DFT results

1. orthorhombic Sc$_{10}$Bi$_{5}$Sb$_{3}$Te$_{2}$ (Amm2, no. 38): PBEsol calculated energy band gap 0.00 eV
2. monoclinic WIr$_{3}$Co$_{2}$ (C2/m, no. 12): HSE06 calculated energy band gap 0.00 eV